First-principles data

When Co1 Mn2 S4 (C2/m) is calculated with r²SCAN, the maximum ρλ over the transport axes is 54.5 ×10⁻¹⁶ Ω m² and the spin polarisation of the current is 100 %.